Simulation summary

Calculations on AlMnFe2 (I4mm) with r2SCAN yield a density of states at the Fermi level of 0.73 per eV per atom. Calculations on Ag2Au6Si (P-62m) with r2SCAN yield a per-atom electron population of the occupied Ag(4d) states of 9.9, a barycentre of the filled part of the Ag 4d band referenced to the Fermi energy of -4.62 eV, a per-atom electron population of the occupied Au(5d) states of 9.7, a barycentre of the filled part of the Au 5d band referenced to the Fermi energy of -4.49 eV, a per-atom electron population of the occupied Si(3p) states of 3.0 and a barycentre of the filled part of the Si 3p band referenced to the Fermi energy of -4.75 eV. With r2SCAN, we obtain for Zn6VO4(PO4)3 (P1) a P–O nearest-neighbor distance of 1.51 Å, a V–O nearest-neighbor distance of 1.66 Å and a Zn–O nearest-neighbor distance of 1.90 Å. With r2SCAN, we obtain for Ga2Ca4N (I4_1/amd) a shear modulus G of 35.5 GPa, a tensile modulus of 85.9 GPa, a ν of 0.21, a density of 3.24 g/cm^3, a bulk modulus −V(∂P/∂V) of 49.0 GPa and a universal anisotropy factor AU of 0.13. With r2SCAN, we obtain for Zn2ZrMg (P4/mmm) a free-carrier plasma frequency of 5.05 eV, an rms band velocity at the Fermi level of 6.82 ×10⁵ m/s, a λ × ρ0 of 13.5 ×10⁻¹⁶ Ω m², a lowest plasma frequency ωp of 3.76 eV, an ωp,max of 6.96 eV and a resistivity–mean free path product along the best axis of 7.51 ×10⁻¹⁶ Ω m². Calculations on CrRu2Zn (P4/mmm) with r2SCAN yield an orbital-resolved DOS at EF for Cr 3d (eV⁻¹ per Cr atom) of 1.40, an orbital-resolved DOS at EF for Ru 4d (eV⁻¹ per Ru atom) of 0.73 and an orbital-resolved DOS at EF for Zn 3d (eV⁻¹ per Zn atom) of 0.025. With r2SCAN, we obtain for Sn2InPt2 (P6_3/mmc) a Vzz at the In nucleus of 9.35 ×10²¹ V/m², an electric field gradient asymmetry η at the indium nucleus of 0.00, a magnitude of e²qQ/h at the In site of 174 MHz, a highest zero-field quadrupole resonance frequency of the In nuclei of 29.1 MHz, a Vzz at the Sn nucleus of 0.99 ×10²¹ V/m² and an electric field gradient asymmetry η at the tin nucleus of 0.00. Calculations on Lu2Ti2O5Se2 (I4/mmm) with HSE06 yield a calculated bandgap energy of 1.22 eV. With r2SCAN, we obtain for In2Pd3Mn (Cmmm) an average net Bader charge per Mn atom of 0.87 e, an average net Bader charge per Pd atom of -0.69 e and an average net Bader charge per In atom of 0.60 e. Calculations on Sr3Pt7Au2 (R-3m) with r2SCAN yield a compression modulus of 138 GPa. With HSE06, we obtain for Ca4PuTe5 (I4/mmm) a calculated bandgap energy of 0.00 eV. With r2SCAN, we obtain for PtIr2Ni (P4mm) a density of states at the Fermi level with spin-orbit coupling of 0.97 per eV per atom and a cohesive energy with SOC of 5.62 eV/atom. Calculations on HgAg6F12 (R-3) with HSE06 yield a largest magnitude of the magnetisation integrated over one Ag-centred atomic sphere of 0.43 Bohr magnetons and a largest magnitude of the magnetisation integrated over one F-centred atomic sphere of 0.15 Bohr magnetons. With r2SCAN, we obtain for InNiZr (P-62m) (remark: metallic, and in good metals electrons carry most of the heat) a Pugh's ductility index (B/G) of 1.93, a compressional wave velocity of 5.27 km/s, a transverse wave speed cT of 2.92 km/s, an average speed of sound of 3.25 km/s, a Debye temperature of 371 K and a minimum lattice contribution to the thermal conductivity of 0.91 W/(m K). Calculations on NpMnBa2S6 (C2/m) with r2SCAN shifted to the HSE06 gap yield a calculated absorption onset relative to the band gap of 0.15 eV, a direct optical absorption onset E_onset at 10 μm⁻¹ of 0.76 eV, an optical absorption coefficient for vertical transitions at a wavelength of 589 nm of 32 per μm and a maximum theoretical PV efficiency for a 0.5-micrometer-thick absorber (direct absorption only) of 5.3 %. With r2SCAN, we obtain for CrMo6W (P4/mmm) a shear modulus G of 127 GPa, a tensile modulus of 327 GPa, a ν of 0.28, a density of 11 g/cm^3, a bulk modulus −V(∂P/∂V) of 253 GPa and a universal anisotropy factor AU of 0.23. With r2SCAN, we obtain for CrPdAu6 (P4/mmm) a formation enthalpy of -0.08 eV/atom. With r2SCAN shifted to the HSE06 gap, we obtain for Os2SrLi2O7 (I4/mmm) a calculated absorption onset relative to the band gap of 0.50 eV, a direct optical absorption onset E_onset at 10 μm⁻¹ of 2.64 eV, an optical absorption coefficient for vertical transitions at a wavelength of 589 nm of 0.00 per μm and a maximum theoretical PV efficiency for a 0.5-micrometer-thick absorber (direct absorption only) of 9.8 %. Calculations on GaCuU (P6_3/mmc) with r2SCAN yield a per-atom electron population of the occupied U(6d) states of 3.0, a barycentre of the filled part of the U 6d band referenced to the Fermi energy of -3.10 eV, a per-atom electron population of the occupied U(5f) states of 3.0, a barycentre of the filled part of the U 5f band referenced to the Fermi energy of -0.92 eV, a per-atom electron population of the occupied Cu(3d) states of 9.6 and a barycentre of the filled part of the Cu 3d band referenced to the Fermi energy of -3.42 eV. Calculations on RhCa3Sr (Pm) with r2SCAN yield a d ln M/d ln V of 3.21 and a bulk modulus −V(∂P/∂V) of 21.0 GPa. With r2SCAN, we obtain for Ti2NiGe2 (C2/m) a mean atoms-in-molecules (AIM) basin volume for Ti of 11.0 Å3, a mean atoms-in-molecules (AIM) basin volume for Ni of 14.1 Å3 and a mean atoms-in-molecules (AIM) basin volume for Ge of 18.8 Å3. Calculations on GaRh2YCa (Imm2) with r2SCAN yield a Vzz at the Rh nucleus of -13.7 ×10²¹ V/m², an electric field gradient asymmetry η at the rhodium nucleus of 0.61, a Vzz at the Ga nucleus of 12.5 ×10²¹ V/m², an electric field gradient asymmetry η at the gallium nucleus of 0.39, a magnitude of e²qQ/h at the Ga site of 51.5 MHz and a highest zero-field quadrupole resonance frequency of the Ga nuclei of 26.4 MHz. Calculations on Ga6CuMg2 (C2/m) with r2SCAN yield a C11 of 94.8 GPa, a C12 of 71.6 GPa, a C13 of 39.1 GPa, a C22 of 95.8 GPa, a C23 of 44.7 GPa and a C33 of 124 GPa. With r2SCAN, we obtain for Ga6ZnY (Cmmm) a Zn–Ga nearest-neighbor distance of 2.57 Å, a minimum Ga–Ga interatomic distance of 2.58 Å and an Y–Ga nearest-neighbor distance of 2.97 Å. Calculations on SiO2 (Pm-3m) with r2SCAN yield an electron effective mass of 0.79 m₀. Experiment gives SiO2 (amorphous) an electron mass of 0.5 m_e (film, tunnelling effective mass, thermally grown thin oxide, Fowler-Nordheim tunnelling). With r2SCAN, we obtain for SnRh5Sc6 (Immm) a reflectivity (450 nm) of 32 %, a reflectivity (550 nm) of 33 %, a reflectivity (633 nm) of 49 % and a reflectivity (650 nm) of 52 %. With r2SCAN, we obtain for Ag2RbPSeS3 (Cm) a normalized first moment of the occupied Se 4p projected density of states about the VBM of -2.80 eV, a per-atom electron population of the occupied S(3p) states of 4.7 and a normalized first moment of the occupied S 3p projected density of states about the VBM of -3.31 eV. With r2SCAN, we obtain for Sc6RhSe2 (P-62m) a ρλ product along the least favorable axis of 44.9 ×10⁻¹⁶ Ω m² and a degree of transport spin polarisation of 16 %. With r2SCAN, we obtain for Ga2Pt2ScLa (P-3m1) an atomic volume of 19.9 Å^3/atom. With r2SCAN, we obtain for Ga2ZnPdY (I-4m2) a C11 of 134 GPa, a C12 of 75.4 GPa, a C13 of 90.0 GPa, a C33 of 149 GPa, a C44 of 42.4 GPa and a C66 of 37.1 GPa. With r2SCAN, we obtain for SnCuSbO6 (P4_2nm) an average net Bader charge per Cu atom of 1.54 e, an average net Bader charge per Sn atom of 2.63 e, an average net Bader charge per Sb atom of 3.09 e and an average net Bader charge per O atom of -1.21 e. Calculations on Ca3Fe3N5 (P-1) with r2SCAN yield a per-atom electron population of the occupied Fe(3d) states of 6.2, a normalized first moment of the occupied Fe 3d projected density of states about the VBM of -3.74 eV, a per-atom electron population of the occupied N(2p) states of 4.5 and a normalized first moment of the occupied N 2p projected density of states about the VBM of -3.47 eV.